crystal & symmetry & system & method & remark & result \\
\hline
thermal atomic layer deposition of CoAl on the Al/Co-terminated CoAl(110) surface with cyclopentadienylcobalt dicarbonyl followed by AlI$_{3}$ and then H$_{2}$ & - & doses: 10 Pa for 2 s then 100 Pa for 10 s then 100 Pa for 10 s, with 5 s purges & a mean-field microkinetic model on rev-vdW-DF2 (worse than guessing on published processes) & this model missed its lab check; the model has no sink for the precursor's carbon, so any that stays limits growth; no growth of CoAl, with solid Al2O3 favoured; that may be false, as this functional puts deposition too far uphill; not yet steady & net Al growth per cycle at 100 °C 0.0056 atoms/nm²; net Co growth per cycle at 100 °C 0.013 atoms/nm² \\
a-InGaZnO$_{4}$ (cooling rate 270 K/ps) & - & Zn atom (bonded to 4 O; 2.47 Å from the defect) at interstitial H (charge +1; as a hydroxyl; nearest metals Zn at 2.5 Å, In at 2.8 Å, In at 2.8 Å, Ga at 3.0 Å and In at 3.1 Å) & r²SCAN & not checked against measurements; a learned potential made the glass; without the cell's charged background, about 0.2 eV higher per unit of positive charge; with the core hole its sign may differ & initial-state chemical shift of the Zn 1s binding energy from its mean in the defect-free film -0.30 eV; initial-state Zn 1s core-level shift (CLS) from the same atom's binding energy in the pristine structure 0.44 eV \\
CuBe2 & Fd-3m & r2SCAN structure & HSE06 & - & resistivity–mean free path product, constant-λ approximation 13.1 ×10⁻¹⁶ Ω m² \\
amorphous InGaZnO$_{4}$ with an amorphous HfO$_{2}$ overlayer & - & Zn atom (bonded to 4 O at 1.96 to 2.04 Å; 1.9 Å from the defect's centre; 1.2 Å into the amorphous HfO2 from the interface) at an O vacancy with added 2 F (charge +2; 0.9 Å into the amorphous HfO2 from the interface) in a stack & r2SCAN ΔSCF on HSE06 geometries & atoms' shifts narrowly missed their lab check; one small model of the interface; includes a wider rearrangement of the stack; atoms move off their sites; the band offset between the layers probably has the wrong sign & zinc 2p binding energy minus its average over the interior of the amorphous InGaZnO$_{4}$ lacking the defect 0.17 eV \\
rutile TiO2 with 1 Al for Ti and 1 F for O in 8 formula units & - & lowest arrangement found, (110) film clamped to the lattice of RuO2, space group Cm & r2SCAN+rVV10 & not checked against measurements & relative contribution of O orbitals to the VB edge 0.99; fraction of Ti character at the bottom of the conduction band 0.94; fraction of O character at the bottom of the conduction band 0.06 \\
the gas-phase reaction TiCl3(NEtMe) → TiCl3(NHMe) + C2H4 & - & - & CCSD(T)//PBE0-D3(BJ) & not checked against measurements & molar enthalpy of reaction, Δ_rH_m, at 298 K 93.6 kJ/mol \\
ZrSiO4 & I41/amd & F on O's site next to interstitial H, in its lowest form at each charge & HSE06 & not checked against measurements & V$_{rel}$ (q = 0) 2.5 Å3; dE_f/dε for biaxial strain in the (001) plane, tension positive, q = 0 -5 meV/%; rate of change of the formation energy with uniaxial-stress tensile strain along [100], q = 0, lowest value over orientations -11 meV/%; highest slope of formation energy vs. tensile strain among defect orientations, uniaxial stress along [100], charge 0 6 meV/% \\
decomposition of surface-bound SiCl$_{3}$OH to surface-bound SiCl$_{3}$ and OH on silicon-terminated Mo$_{5}$Si$_{3}$(110) & - & - & rev-vdW-DF2 & not checked against measurements & ΔE$_{rxn}$ (species adsorbed separately) -0.79 eV \\
In-Ga-Zn oxide (amorphous, 3:1:1 metal atomic ratio) & - & O atom (neighbours Zn at 1.96 Å (which has 4 O), Zn at 2.01 Å (4 O), Zn at 2.03 Å (4 O), Zn at 2.05 Å (4 O)), pristine structure from quench run 4, 1 eV line broadening, absolute energy scale set by the measured peak of ZnO & r2SCAN with half a core hole & such values missed their lab check; a learned potential made the glass & O K-edge XANES onset energy at σ = 0.25 Mb 532.44 eV; intensity-weighted mean energy of the O K-edge absorption (528–548 eV) 538.55 eV; E$_{peak}$ (O K-edge XAS, peak 1 of 2) 535.1 eV; energy of the 2nd of 2 maxima in the oxygen K-edge X-ray absorption spectrum 544.8 eV \\
monoclinic hafnium oxide & P2$_{1}$/c, #14 & point defect As$_\text{O}$, O site with 3 Hf ligands, mean bond length 2.08 Å, net spin moment 0 μB when the charge is +1 and 1 μB when it is 0 & r²SCAN & it has rearranged away from the named sites; a lower electronic state was found; one charge is never the lowest (negative U); the host also self-traps holes; such energies were too low in their lab check & vertical emission energy for radiative hole capture at charge state 0 1.21 eV; vertical photoionisation energy for hole release from charge state +1 4.43 eV \\
Si4O5N2 on Si(001) & - & Si dangling bond (backed by three Si, a centre of the Pb family) near the interface, 0.9 Å into the Si from interface 1, total charge +1, reaction: among the atoms of Si-H + H in a bond of the channel, a step that breaks Si-H and Si-H and forms Si-Si and H-H & r²SCAN & one path at one site in one model; a lower spin state wasn't relaxed; the same calculation in HSE06 missed its lab check & initial-state energy relative to the isolated neutral dangling bond, gas-phase H$_{2}$ and a hole at the Si valence-band maximum -0.36 eV \\
bare (110) face of tungsten & - & reaction Mo(CO)6 → Mo(CO)5* + CO* at a full inhibitor layer of thiophene (bound by thiophene → C4H4S*; 2.7 per nm²), A = 1.48 nm², P = 10 Pa & transition-state theory on rev-vdW-DF2//r2SCAN+rVV10 & not checked against measurements; from a constrained structure, not a true saddle; the top may be a constrained point on the way into the layer; with estimated vibrations & log10 of the rate constant from the adsorbed state in s⁻¹ at 250 °C 2.8 \\